Task: estimate the r2SCAN result for Hg5SSe4 (I4/mmm).
Answer: volume 23 Å³ per atom

Task: estimate the PBEsol result for Cs6OPo2 (P-3m1).
Answer: bulk modulus K 13 GPa

Q: What does r2SCAN give for Cu3O6Sc2Y (C2/m) (remark: doubtful)?
A: The direction-averaged hole mass mh (harmonic mean) is 3.798 mₑ.

Task: estimate the SCAN0 result for O3-CoLiO2 (+1.2% strain applied along the [1-100] axis).
Answer: calculated E_gap 5.8 eV

Q: What does vdW-DF-cx give for Br2SSr2 (R-3m)?
A: The volume is 32 Å³ per atom.

Q: What does SevenNet-0 (machine-learned potential) give for Ta3Ti2N5 (P-6m2)?
A: The volume is 11 Å³ per atom.

Q: What does r2SCAN give for CdHgZn2Se4 (Cm)?
A: The volume is 26 Å³ per atom.

Task: estimate the PET-OMAD-S (machine-learned potential) result for Lu2Se3 (C2/m).
Answer: bulk modulus K 34 GPa